DFT results

| formula | space group | system | experiment | theory | remark | result |
|---|---|---|---|---|---|---|
| cubic BaCl2 | Fm-3m | - | - | PBE | doubtful: it includes the strain energy of another functional's geometry | ΔE relative to Pnma -27.05 meV per atom |
| InAlP₂ | #156 | - | - | PET-OMat-S (machine-learned potential) | - | atomic volume 23.5 Å^3/atom |
| Fe3CoPd2 | P3m1 | - | - | PBE | - | DOS near EF (about ±0.2 eV) 1.080 states/eV per atom; spin polarisation in the vicinity of the Fermi level -62.77 %; largest local magnetic moment (spin contribution) 2.730 Bohr magnetons |
| CoAl₂CrO₆ | #146 | - | - | PBE+U | - | ΔEf -2.61 eV/atom |
| beta-ZnP₂O₆ | - | - | - | PBE+D3(BJ) | - | computed min. direct gap 4.952 eV |
| Na3Li2CoO4 | Pmn21 | - | - | PBE+U | - | magnetic moment 0.00 μB/atom |
| stishovite (SiO₂) | #136 | -1.2% uniaxial strain along [110] | unstrained SiO2 (amorphous): electronic permittivity = 2.25 | PBEsol | - | min. optical phonon freq. at Γ (imag. as negative) 214.4 cm⁻¹; mean electronic dielectric constant ε∞ 3.481 |
| LaRu2As2 | I4/mmm | - | - | PBE | - | DOS near EF (about ±0.2 eV) 0.530 states/eV per atom; isotropically averaged Drude plasma energy 4.050 eV; bare in-plane plasma frequency ωp,ab 3.163 eV; ħω_p,c 5.402 eV; ρ0λ averaged over transport directions 15.01 10⁻¹⁶ Ω m²; ρ0λ within the basal plane 23.50 10⁻¹⁶ Ω m² |